Relaxed structures from a DFT study of these cases:
- an Al vacancy with added 3 H near the interface of amorphous Al2O3 on amorphous InGaZnO4
- an Al vacancy near the interface of amorphous Al2O3 on amorphous InGaZnO4

They can include metastable forms and reference structures, such as a clean host or a free molecule. Learned potentials proposed many of the starting structures, and made any amorphous part.

A periodic cell (Al51Ga20H3In20O158Zn20), relaxed in r2SCAN:
272
Lattice="11 0 0 0 11 0 0 0 25.6374" pbc="T T T"
O 7.571 9.486 0.222
Ga 8.294 3.76 0.324
O 0.277 9.924 0.251
In 2.564 3.949 0.508
Zn 6.944 0.257 0.681
Zn 3.544 0.542 0.685
O 5.707 7.191 0.672
Ga 5.687 5.302 1.085
O 8.967 5.332 1.109
In 3.573 7.514 1.08
O 1.387 7.727 1.141
In 9.409 9.093 1.052
O 5.839 3.227 1.176
In 10.949 6.147 1.184
O 3.833 5.389 1.314
O 3.081 2.2 1.649
O 9.08 2.661 1.605
Zn 10.983 2.893 1.65
O 3.345 9.813 1.596
O 0.409 0.973 1.748
Zn 1.469 9.649 1.85
O 0.932 4.467 2.185
O 5.826 0.283 2.349
O 8.798 10.609 2.45
O 9.648 7.55 2.532
Ga 5.797 2.115 2.573
O 6.388 5.543 2.867
Zn 8.447 5.821 2.971
Ga 10.372 0.296 3.093
O 4.292 7.692 3.086
Ga 2.842 2.014 3.446
Zn 8.857 2.874 3.509
O 0.406 9.729 3.504
In 4.266 9.87 3.495
O 1.048 6.704 3.699
O 7.164 2.091 3.817
O 4.595 2.675 3.891
Zn 4.988 4.686 3.982
Ga 1.328 4.863 3.982
Ga 10.741 7.979 3.969
In 7.377 10.91 4.111
O 2.898 0.349 4.166
O 9.38 4.542 4.253
Zn 2.871 7.103 4.264
In 6.031 7.311 4.285
O 1.626 2.998 4.36
O 6.028 9.376 4.45
O 10.107 1.464 4.487
O 3.202 5.175 4.564
O 7.941 6.876 4.957
O 2.95 8.818 5.117
Zn 1.596 10.174 5.064
O 8.783 10.046 5.436
Ga 5.729 2.415 5.496
O 6.183 4.224 5.53
Zn 0.138 2.938 5.663
O 10.666 8.115 5.767
O 6.592 0.875 5.917
O 0.858 4.903 5.914
In 8.303 4.984 5.957
O 5.053 6.803 6.106
In 2.804 4.046 6.388
In 9.778 0.519 6.468
O 4.157 2.33 6.575
In 8.678 8.22 6.554
Zn 0.295 6.536 6.757
O 0.816 10.722 6.756
In 3.871 8.278 6.921
O 9.753 2.607 7.032
Zn 2.766 0.913 7.097
O 1.52 2.508 7.171
Zn 5.668 5.367 7.348
O 4.125 10.382 7.3
O 9.401 6.299 7.368
O 1.736 7.679 7.626
In 6.351 10.803 7.636
O 7.042 8.784 7.719
O 7.469 4.418 7.779
O 4.01 4.5 8.043
Ga 0.815 9.288 7.958
O 8.448 0.393 8.115
In 8.106 2.544 8.488
Ga 4.428 2.697 8.538
O 6.097 1.889 8.61
O 10.134 9.034 8.705
In 0.255 3.029 8.774
Zn 8.537 5.548 9.034
O 4.21 8.285 9.002
O 3.351 1.166 9.102
O 5.996 6.062 9.23
Ga 3.897 10.177 9.235
O 1.978 9.758 9.385
O 10.98 1.126 9.573
O 9.465 3.825 9.638
Zn 2.294 7.561 9.582
In 6.356 8.114 9.577
O 5.733 10.39 9.709
O 1.676 3.891 10.018
In 9.391 10.895 9.952
Zn 1.698 0.539 10.105
Ga 4.74 5.263 10.294
O 8.386 7.06 10.28
Ga 10.036 7.921 10.295
O 4.576 3.395 10.376
O 0.525 6.893 10.383
Zn 6.127 1.23 10.5
O 8.092 1.499 10.534
O 3.253 6.375 10.752
Ga 2.93 3.04 11.163
O 9.875 9.446 11.374
In 9.133 2.902 11.641
In 1.204 5.295 11.581
O 2.267 1.426 11.693
O 6.055 8.336 11.67
O 3.566 9.366 11.745
Ga 4.376 7.463 11.918
O 5.434 5.811 12.008
Zn 7.429 6.344 12.006
O 5.282 0.993 12.172
O 10.986 3.432 12.326
Zn 5.368 10.084 12.301
O 8.096 4.526 12.402
O 2.784 4.214 12.564
O 10.204 0.851 12.685
Ga 0.913 1.569 12.886
Ga 10.628 9.954 13.04
O 0.761 8.382 13.246
Ga 2.51 9.149 13.239
Zn 4.354 4.858 13.44
O 0.375 5.625 13.52
O 3.454 7.417 13.489
Ga 5.872 1.842 13.634
O 7.751 2.07 13.639
O 8.137 7.284 13.597
O 1.373 10.764 13.755
O 5.763 3.628 13.912
Al 7.61 3.911 13.987
Al 10.98 4.004 14.126
O 6.306 10.109 14.15
O 0.874 2.477 14.415
Al 0.637 7.068 14.427
Ga 7.122 8.504 14.404
H 7.665 6.164 14.512
O 9.501 10.056 14.497
H 9.352 7.243 14.612
In 9.271 1.178 14.819
O 9.335 3.655 14.845
O 7.23 5.377 14.998
O 3.08 9.3 15.074
O 4.077 5.695 15.346
O 10.105 7.397 15.291
Al 3.644 7.538 15.318
O 5.252 1.39 15.367
O 5.709 7.588 15.423
Al 1.839 10.463 15.543
O 1.909 6.785 15.573
Al 6.163 10.919 15.747
O 3.014 3.411 15.833
Al 5.741 5.762 15.947
Al 9.743 9.06 15.939
O 0.588 4.298 16.014
Al 2.398 5.082 16.039
Al 1.376 2.53 16.12
O 7.785 0.452 16.23
O 8.015 8.657 16.166
O 2.182 0.976 16.284
O 0.403 9.671 16.336
Al 4.562 2.759 16.379
O 10.505 1.882 16.556
Al 9.774 3.569 16.686
O 5.684 4.112 16.796
H 9.081 5.989 16.753
O 5.506 9.751 16.884
Al 6.545 8.211 17.032
O 8.948 5.154 17.217
O 8.048 2.903 17.295
O 3.841 7.674 17.286
O 6.623 6.364 17.483
Al 7.225 4.434 17.627
O 2.679 10.171 17.738
Al 7.868 1.232 17.81
O 2.433 5.249 17.812
O 4.261 1.922 17.903
Al 4.128 9.307 17.861
Al 2.605 1.038 18.134
O 1.526 2.599 18.054
Al 0.927 9.6 18.063
Al 2.67 6.885 18.365
O 10.312 3.543 18.519
Al 10.856 1.805 18.639
O 1.315 7.964 18.559
O 10.148 9.115 18.596
O 6.467 0.568 18.662
Al 1.136 4.316 18.676
O 0.823 0.222 18.829
O 9.281 0.859 18.793
O 6.8 8.506 18.776
O 0.109 5.762 18.961
Al 7.21 6.781 19.217
Al 9.454 5.044 19.288
Al 10.667 7.465 19.319
O 7.478 4.748 19.37
O 8.941 6.828 19.397
Al 5.082 1.53 19.465
O 4.544 9.337 19.639
Al 9.447 10.337 19.676
Al 6.366 9.992 19.805
O 3.308 0.9 19.887
O 3.439 6.74 19.95
O 0.442 1.938 20.449
O 1.894 4.243 20.353
O 5.932 6.392 20.392
O 5.961 2.81 20.462
O 7.965 10.224 20.545
Al 0.956 0.216 20.719
Al 6.141 4.624 20.811
Al 4.831 7.775 20.758
O 5.532 0.362 20.883
O 2.052 9.772 20.863
Al 3.741 10.487 20.949
O 9.775 4.689 20.997
O 0.094 7.495 21.045
Al 2.945 5.484 21.082
O 10.425 10.394 21.1
Al 1.302 3.003 21.49
O 6.186 8.788 21.481
O 4.37 4.584 21.659
Al 6.577 1.658 21.824
Al 1.653 8.19 21.795
Al 0.056 5.789 21.85
O 3.6 8.243 22.02
O 1.823 6.293 22.175
Al 7.576 9.625 22.158
O 8.245 2.341 22.263
O 7.177 4.859 22.322
Al 8.849 4.187 22.422
O 0.987 0.493 22.54
O 2.698 2.453 22.503
O 0.474 3.995 22.662
O 3.854 10.928 22.77
Al 4.135 3.375 22.932
Al 10.598 10.258 22.883
O 6.964 0.109 23.022
O 9.05 9.087 23.005
O 5.602 2.405 23.137
O 9.783 5.944 23.122
Al 2.461 0.857 23.315
O 0.763 8.882 23.293
O 5.015 6.441 23.63
Al 4.136 7.911 23.647
Al 6.571 5.767 23.727
Al 9.272 7.472 23.777
Al 5.332 10.828 23.756
Al 8.692 1.722 23.882
O 9.99 0.537 24.202
O 9.312 3.541 24.21
O 7.572 7.174 24.202
Al 0.098 3.948 24.346
O 5.348 9.125 24.267
O 4.051 3.481 24.698
O 2.82 8.054 24.775
O 2.142 0.54 24.976
Al 5.704 2.645 25.03
Al 1.039 8.406 25.026
O 6.696 4.615 25.11
O 5.187 0.815 25.239
O 7.494 1.957 25.189
O 0.989 5.163 25.231
O 10.264 7.674 25.24
Al 6.551 8.227 25.214
O 0.583 2.586 25.355
Al 0.439 0.754 25.515

A periodic cell (Al51Ga20H3In20O158Zn20), relaxed in r2SCAN:
272
Lattice="11 0 0 0 11 0 0 0 25.6374" pbc="T T T"
O 7.567 9.483 0.215
O 0.268 9.912 0.232
Ga 8.299 3.757 0.31
In 2.562 3.944 0.503
Zn 6.94 0.255 0.676
Zn 3.533 0.543 0.672
O 5.703 7.193 0.678
In 9.404 9.087 1.041
Ga 5.682 5.3 1.077
O 8.964 5.331 1.103
In 3.567 7.513 1.081
O 1.38 7.721 1.137
O 5.819 3.222 1.173
In 10.946 6.137 1.171
O 3.827 5.387 1.314
O 9.078 2.662 1.603
Zn 10.984 2.883 1.638
O 3.333 9.821 1.6
O 0.395 0.958 1.735
O 3.065 2.193 1.653
Zn 1.455 9.651 1.836
O 0.928 4.461 2.182
O 5.824 0.283 2.354
O 8.787 10.602 2.449
O 9.642 7.548 2.523
Ga 5.789 2.116 2.572
O 6.379 5.542 2.863
Zn 8.439 5.821 2.958
Ga 10.359 0.296 3.088
O 4.277 7.696 3.088
Ga 2.832 2.013 3.451
Zn 8.857 2.875 3.504
O 0.4 9.73 3.498
In 4.247 9.875 3.5
O 1.038 6.697 3.703
O 7.155 2.102 3.818
O 4.587 2.675 3.896
Zn 4.975 4.688 3.971
Ga 1.319 4.857 3.983
Ga 10.735 7.979 3.956
In 7.36 10.917 4.105
O 2.889 0.356 4.193
O 9.375 4.547 4.247
Zn 2.859 7.1 4.265
In 6.016 7.316 4.277
O 1.613 2.996 4.366
O 10.101 1.464 4.487
O 6.009 9.383 4.459
O 3.194 5.172 4.57
O 7.926 6.879 4.947
O 2.926 8.817 5.118
Zn 1.572 10.174 5.071
O 8.76 10.057 5.438
Ga 5.726 2.43 5.498
O 6.171 4.242 5.531
Zn 0.145 2.937 5.683
O 10.65 8.127 5.754
O 6.599 0.898 5.928
O 0.858 4.91 5.925
In 8.297 4.988 5.945
O 5.037 6.809 6.102
In 2.806 4.069 6.411
In 9.757 0.527 6.469
In 8.657 8.223 6.53
O 4.162 2.36 6.596
Zn 0.288 6.553 6.744
O 0.796 10.733 6.765
In 3.859 8.29 6.914
Zn 2.77 0.928 7.088
O 9.763 2.607 7.053
O 1.529 2.526 7.196
Zn 5.673 5.373 7.336
O 4.122 10.396 7.285
O 9.394 6.312 7.35
O 1.71 7.696 7.637
In 6.356 10.819 7.638
O 7.033 8.798 7.704
O 7.476 4.418 7.773
Ga 0.799 9.31 7.977
O 8.451 0.404 8.14
O 4.013 4.518 8.083
In 8.107 2.552 8.509
O 6.098 1.903 8.645
Ga 4.421 2.694 8.568
In 0.255 3.037 8.8
O 10.129 9.06 8.75
Zn 8.553 5.559 9.012
O 4.197 8.299 8.991
O 3.344 1.16 9.099
O 5.987 6.074 9.215
Ga 3.893 10.19 9.217
O 1.975 9.769 9.395
O 10.985 1.154 9.645
Zn 2.261 7.582 9.589
In 6.342 8.129 9.557
O 9.457 3.838 9.657
O 5.726 10.398 9.701
In 9.403 10.902 9.982
Zn 1.712 0.546 10.133
O 1.642 3.937 10.055
Ga 4.675 5.272 10.216
O 8.373 7.069 10.251
Ga 10.013 7.942 10.336
O 4.532 3.404 10.397
O 0.506 6.922 10.44
Zn 6.136 1.211 10.523
O 8.103 1.506 10.566
O 3.227 6.393 10.735
Ga 2.888 3.089 11.203
O 9.899 9.463 11.426
In 1.153 5.326 11.643
O 6.037 8.333 11.644
O 2.265 1.455 11.713
In 9.136 2.918 11.672
O 3.555 9.357 11.774
Zn 7.34 6.289 11.889
Ga 4.364 7.467 11.892
O 5.407 5.795 11.951
O 5.324 1.002 12.214
O 10.986 3.435 12.366
O 8.155 4.591 12.436
Zn 5.362 10.075 12.357
O 2.756 4.265 12.607
O 10.192 0.82 12.796
Ga 0.916 1.528 12.919
Ga 10.606 9.911 13.14
O 8.199 7.494 13.291
Ga 2.493 9.088 13.257
Zn 4.365 4.891 13.435
O 0.723 8.344 13.392
O 3.469 7.374 13.48
Ga 5.925 1.918 13.636
O 0.285 5.653 13.59
O 7.802 2.113 13.655
O 1.4 10.738 13.737
H 8.777 6.917 13.809
O 5.841 3.719 13.93
Al 7.692 3.962 14.023
O 6.368 10.068 14.142
Al 0.014 3.993 14.177
O 0.92 2.469 14.426
Ga 7.207 8.479 14.47
Al 0.627 7.036 14.577
O 9.538 9.972 14.642
In 9.289 1.137 14.863
O 9.371 3.667 14.884
O 7.382 5.404 15.109
O 3.138 9.291 15.057
O 5.307 1.403 15.349
Al 3.703 7.524 15.31
O 4.143 5.678 15.352
O 5.755 7.562 15.387
Al 1.904 10.474 15.508
O 1.997 6.758 15.592
O 10.262 7.331 15.716
Al 6.179 10.902 15.717
O 3.075 3.392 15.836
H 8.117 5.555 15.754
O 0.67 4.304 16.013
Al 5.79 5.737 15.98
Al 1.418 2.528 16.128
Al 2.472 5.059 16.054
O 7.799 0.393 16.242
O 8.037 8.575 16.186
Al 9.79 9.05 16.195
O 2.237 0.975 16.275
H 9.905 6.598 16.262
O 0.508 9.696 16.318
Al 4.615 2.749 16.394
O 10.526 1.889 16.565
Al 9.734 3.571 16.741
O 5.728 4.093 16.824
O 5.535 9.733 16.86
Al 6.548 8.184 17.047
O 8.916 5.123 17.23
O 8.036 2.818 17.325
O 3.88 7.678 17.288
O 6.58 6.378 17.506
Al 7.279 4.376 17.669
Al 7.868 1.166 17.825
O 2.489 5.234 17.827
O 2.755 10.191 17.756
O 4.309 1.905 17.906
Al 4.183 9.303 17.874
Al 1.024 9.616 18.018
Al 2.656 1.044 18.129
O 1.566 2.582 18.05
Al 2.692 6.885 18.354
O 10.107 9.108 18.388
O 10.358 3.52 18.528
O 1.337 7.983 18.541
Al 10.878 1.782 18.62
Al 1.149 4.309 18.647
O 6.471 0.522 18.681
O 0.843 0.196 18.815
O 9.305 0.815 18.775
O 6.808 8.506 18.785
O 0.126 5.773 18.861
Al 9.457 5.07 19.172
Al 7.216 6.767 19.216
Al 10.679 7.453 19.246
O 7.458 4.759 19.396
O 8.953 6.856 19.381
Al 5.108 1.52 19.477
Al 9.462 10.282 19.622
O 4.565 9.334 19.656
Al 6.384 9.974 19.827
O 3.333 0.909 19.892
O 3.436 6.747 19.952
O 1.871 4.247 20.343
O 0.451 1.904 20.434
O 5.938 6.402 20.412
O 5.972 2.806 20.465
O 7.999 10.196 20.539
Al 0.972 0.188 20.696
Al 6.148 4.627 20.81
Al 4.837 7.773 20.769
O 5.553 0.36 20.901
O 9.777 4.722 20.92
O 2.087 9.764 20.853
Al 3.762 10.496 20.949
O 0.121 7.496 20.972
O 10.463 10.308 21.037
Al 2.939 5.478 21.07
Al 1.281 2.996 21.47
O 6.192 8.798 21.496
O 4.363 4.576 21.653
Al 6.588 1.666 21.827
Al 0.041 5.8 21.788
Al 1.667 8.176 21.77
O 3.602 8.218 22.03
O 8.261 2.342 22.248
O 1.804 6.275 22.161
Al 7.589 9.628 22.159
O 7.19 4.849 22.32
Al 8.883 4.198 22.373
O 0.978 0.46 22.517
O 2.674 2.453 22.501
O 0.408 3.961 22.632
Al 10.603 10.229 22.848
O 3.855 10.93 22.768
Al 4.125 3.366 22.924
O 6.981 0.111 23.029
O 9.062 9.081 22.996
O 5.599 2.404 23.136
O 9.78 5.95 23.074
Al 2.446 0.847 23.3
O 0.763 8.853 23.271
O 5.026 6.433 23.643
Al 6.583 5.755 23.722
Al 4.14 7.9 23.653
Al 9.275 7.462 23.765
Al 5.337 10.826 23.751
Al 8.694 1.725 23.872
O 9.989 0.531 24.178
O 9.304 3.547 24.21
O 7.579 7.167 24.202
Al 0.093 3.934 24.33
O 5.347 9.123 24.266
O 4.043 3.472 24.692
O 2.819 8.046 24.776
O 2.131 0.531 24.962
Al 5.701 2.643 25.026
Al 1.036 8.392 25.012
O 6.692 4.609 25.113
O 5.186 0.81 25.237
O 7.493 1.956 25.184
O 0.986 5.148 25.215
O 10.264 7.658 25.228
Al 6.55 8.219 25.209
O 0.577 2.575 25.344
Al 0.425 0.743 25.496

A periodic cell (Al51Ga20H3In20O158Zn20), relaxed in r2SCAN:
272
Lattice="11 0 0 0 11 0 0 0 25.6374" pbc="T T T"
O 7.585 9.488 0.212
O 0.285 9.914 0.233
Ga 8.3 3.755 0.326
In 2.571 3.943 0.508
Zn 6.957 0.257 0.689
Zn 3.556 0.536 0.68
O 5.708 7.185 0.657
Ga 5.691 5.298 1.087
O 8.969 5.329 1.108
In 3.576 7.512 1.081
O 1.39 7.721 1.133
In 9.418 9.088 1.054
O 5.843 3.221 1.177
In 10.954 6.141 1.193
O 3.837 5.386 1.308
O 3.077 2.192 1.643
O 9.084 2.655 1.609
O 3.347 9.803 1.584
O 0.404 0.954 1.742
Zn 10.987 2.876 1.653
Zn 1.47 9.647 1.845
O 0.933 4.452 2.181
O 5.818 0.277 2.34
O 9.641 7.542 2.529
O 8.792 10.599 2.453
Ga 5.798 2.108 2.577
O 6.385 5.54 2.869
Zn 8.44 5.813 2.973
Ga 10.366 0.289 3.096
O 4.294 7.684 3.085
Ga 2.837 2.009 3.442
Zn 8.854 2.864 3.515
O 0.397 9.716 3.494
In 4.267 9.864 3.487
O 1.038 6.694 3.68
O 7.165 2.071 3.816
O 4.589 2.664 3.89
Zn 4.982 4.679 3.987
Ga 1.322 4.853 3.978
Ga 10.733 7.968 3.968
O 2.888 0.336 4.14
In 7.375 10.908 4.13
O 9.359 4.538 4.257
Zn 2.863 7.094 4.255
In 6.024 7.306 4.301
O 1.617 2.985 4.362
O 6.025 9.372 4.449
O 10.1 1.453 4.491
O 3.191 5.167 4.557
O 7.93 6.872 4.978
Zn 1.591 10.173 5.05
O 2.938 8.809 5.107
Ga 5.693 2.407 5.516
O 6.164 4.21 5.53
O 8.771 10.05 5.467
Zn 0.111 2.936 5.666
O 10.648 8.102 5.763
O 6.568 0.873 5.931
O 0.839 4.899 5.898
In 8.281 4.972 5.966
O 5.036 6.795 6.114
In 2.777 4.034 6.386
In 9.761 0.527 6.501
O 4.118 2.317 6.58
In 8.666 8.22 6.58
O 0.813 10.726 6.739
Zn 0.277 6.524 6.752
In 3.85 8.273 6.918
O 9.703 2.615 7.023
Zn 2.723 0.913 7.099
O 1.476 2.513 7.176
O 4.101 10.378 7.29
Zn 5.63 5.36 7.372
O 9.391 6.287 7.387
O 1.717 7.67 7.622
O 7.015 8.778 7.741
In 6.325 10.8 7.652
O 7.425 4.414 7.782
Ga 0.806 9.287 7.932
O 3.971 4.488 8.038
O 8.411 0.394 8.142
In 8.062 2.538 8.507
O 6.048 1.894 8.636
Ga 4.374 2.698 8.569
O 10.1 9.038 8.629
In 0.226 3.038 8.793
Zn 8.501 5.503 9.037
O 4.171 8.292 9.001
O 3.302 1.155 9.097
Ga 3.86 10.189 9.217
O 5.929 6.048 9.259
O 1.945 9.752 9.378
O 10.937 1.098 9.518
O 9.424 3.797 9.639
Zn 2.274 7.568 9.586
In 6.295 8.102 9.591
O 5.686 10.392 9.724
O 1.639 3.934 10.011
In 9.338 10.928 10.002
Zn 1.646 0.528 10.107
Ga 9.971 7.886 10.138
O 8.332 7.031 10.237
O 4.491 3.393 10.411
Ga 4.695 5.258 10.351
O 0.494 6.944 10.402
Zn 6.077 1.228 10.526
O 8.041 1.511 10.568
O 3.219 6.392 10.778
Ga 2.818 3.06 11.201
O 9.745 9.362 11.303
In 1.147 5.346 11.62
O 2.16 1.435 11.683
In 9.166 2.876 11.685
O 6.011 8.331 11.693
O 3.514 9.345 11.81
Zn 7.438 6.373 12.013
Ga 4.312 7.477 11.964
O 5.415 5.835 12.053
O 5.26 0.997 12.219
O 10.937 3.666 12.276
O 8.076 4.552 12.392
Zn 5.323 10.078 12.355
O 2.756 4.259 12.582
O 10.111 1.044 12.723
Ga 0.924 1.287 13.011
Ga 9.879 8.993 13.096
O 8.439 7.708 13.329
Ga 2.407 9.159 13.287
Zn 4.344 4.841 13.444
O 0.608 8.326 13.421
O 3.329 7.393 13.512
Ga 5.88 1.881 13.648
O 7.742 2.089 13.687
O 0.408 5.659 13.657
O 1.585 10.776 13.855
O 5.79 3.674 13.976
Al 7.655 3.918 13.979
Al 0.001 3.995 14.066
O 6.379 10.108 14.151
O 0.929 2.498 14.356
Ga 7.243 8.523 14.44
Al 0.668 7.036 14.613
O 9.541 9.946 14.62
In 9.32 1.101 14.749
O 9.372 3.695 14.839
H 8.012 6.09 14.879
O 7.313 5.428 14.961
O 3.135 9.26 15.131
O 4.131 5.71 15.35
Al 3.674 7.534 15.322
O 5.297 1.389 15.383
O 5.796 7.583 15.367
Al 1.956 10.489 15.59
O 1.983 6.774 15.707
Al 6.217 10.921 15.733
O 3.068 3.411 15.82
Al 5.795 5.769 15.928
O 10.409 7.341 15.931
Al 1.405 2.53 16.086
O 0.644 4.28 16.077
Al 2.472 5.061 16.073
O 7.853 0.409 16.229
O 8.079 8.559 16.196
Al 9.812 9.098 16.223
O 2.274 1.018 16.311
Al 4.611 2.763 16.371
O 0.496 9.781 16.376
O 10.547 1.87 16.523
Al 9.808 3.549 16.66
H 10.953 7.026 16.677
O 5.735 4.121 16.767
H 9.098 5.995 16.808
O 5.568 9.746 16.867
Al 6.57 8.195 17.029
O 8.949 5.132 17.213
O 8.075 2.886 17.29
O 3.935 7.676 17.311
O 6.646 6.36 17.472
Al 7.248 4.408 17.638
Al 7.908 1.218 17.793
O 2.513 5.238 17.848
O 2.764 10.207 17.759
O 4.323 1.97 17.919
Al 4.2 9.319 17.861
Al 2.675 1.089 18.141
O 1.558 2.601 18.069
Al 1.035 9.639 18.061
Al 2.723 6.896 18.354
O 10.123 9.116 18.444
O 10.332 3.532 18.514
O 1.339 7.975 18.516
Al 10.896 1.804 18.633
Al 1.146 4.325 18.625
O 6.505 0.562 18.654
O 0.854 0.217 18.847
O 9.322 0.85 18.775
O 0.096 5.789 18.797
O 6.822 8.501 18.774
Al 7.226 6.777 19.214
Al 9.472 5.043 19.256
Al 10.685 7.463 19.281
O 7.499 4.756 19.37
O 8.962 6.838 19.387
Al 5.136 1.54 19.467
O 4.585 9.349 19.645
Al 9.479 10.322 19.636
Al 6.402 9.991 19.805
O 3.359 0.924 19.887
O 3.44 6.77 19.965
O 1.838 4.299 20.35
O 5.941 6.392 20.384
O 0.454 1.929 20.455
O 6.002 2.818 20.462
O 8.009 10.211 20.531
Al 0.98 0.208 20.717
Al 6.156 4.628 20.814
Al 4.856 7.784 20.766
O 2.094 9.774 20.844
O 5.578 0.368 20.88
Al 3.778 10.505 20.942
O 9.819 4.709 20.964
O 0.16 7.469 20.985
Al 2.951 5.494 21.078
O 10.469 10.329 21.056
Al 1.296 3.022 21.477
O 6.22 8.79 21.477
O 4.371 4.572 21.636
Al 6.606 1.669 21.829
Al 1.695 8.189 21.785
Al 0.093 5.789 21.85
O 3.627 8.254 22.026
O 1.85 6.297 22.201
Al 7.602 9.632 22.151
O 8.275 2.351 22.256
O 7.204 4.866 22.314
Al 8.888 4.207 22.406
O 0.999 0.465 22.53
O 2.692 2.46 22.489
O 0.465 3.994 22.665
O 3.876 10.947 22.759
Al 4.139 3.373 22.924
Al 10.615 10.238 22.865
O 6.988 0.113 23.018
O 9.072 9.083 22.993
O 5.617 2.417 23.129
O 9.792 5.957 23.09
Al 2.469 0.859 23.305
O 0.775 8.859 23.274
O 5.031 6.431 23.602
Al 6.587 5.761 23.725
Al 4.153 7.902 23.651
Al 9.281 7.471 23.776
Al 5.351 10.829 23.753
Al 8.713 1.731 23.879
O 10.004 0.534 24.182
O 9.322 3.552 24.21
O 7.584 7.171 24.202
O 5.362 9.123 24.26
Al 0.107 3.938 24.355
O 4.053 3.474 24.689
O 2.831 8.044 24.77
O 2.152 0.537 24.965
Al 5.714 2.649 25.027
Al 1.048 8.392 25.018
O 6.697 4.607 25.106
O 5.201 0.816 25.231
O 7.508 1.959 25.183
O 0.994 5.157 25.232
O 10.272 7.665 25.235
Al 6.564 8.227 25.214
O 0.588 2.574 25.353
Al 0.447 0.742 25.507
